First-principles data

* clean TiN (100) facet, reaction [C4H9O3P]H* + MoCl5 → [C4H9O3P]MoCl4* + HCl at a full inhibitor layer of butylphosphonic acid (bound by BuPO3H2 → PC4H10O3* + ½ H2; 5.6 per nm²), less one molecule per cell,, 1.78 nm² cell, gas at 10 Pa: transition-state theory on r²SCAN+rVV10 (remark: not checked against measurements; an unconfirmed saddle; each molecule is taken to wait as the bound ion; with estimated vibrations) log10 of the reaction probability per collision (400 °C) -1.6
* clean W(110), reaction MoCl5 → MoCl4* + Cl* at a full inhibitor layer of hexanethiol (bound by HexSH → C6H13S* + ½ H2; 6.1 per nm²), 1.48 nm² cell, gas at 10 Pa: transition-state theory on optB88-vdW//r²SCAN+rVV10 (remark: not checked against measurements; each molecule is taken to wait as the bound ion; from a constrained structure, not a true saddle; the inhibitors move aside, over an unknown barrier; the top may be a constrained point on the way into the layer; with estimated vibrations) log10 of the reaction probability per collision (400 °C) -26.1
* clean Mo(110), reaction Mo(PhEt)2 → C16H19Mo* + H* (by C-H scission; Mo(PhEt)2 = bis(ethylbenzene)molybdenum) at a full inhibitor layer of bis(dimethylamino)dimethylsilane (bound by SiMe2(NMe2)2 → SiC6H17N2* + ½ H2; 2.0 per nm²), 1.54 nm² cell, gas at 10 Pa: transition-state theory on rev-vdW-DF2//r²SCAN+rVV10 (remark: not checked against measurements; a structure isn't fully relaxed; the inhibitors move aside, over an unknown barrier; with estimated vibrations) log10 of the reaction probability per collision (250 °C) -11.2
* clean Ru(0001), reaction RuO4 → RuO3* + O*, 1.01 nm² cell, gas at 10 Pa: transition-state theory on optB88-vdW//r²SCAN+rVV10 (remark: r2SCAN+rVV10 missed its lab check on sticking probabilities; a higher saddle may lie on the way; a lower, reacted state exists; other bonds change too; the path was followed in a higher electronic state) log10 of the reaction probability per collision (250 °C) 0.0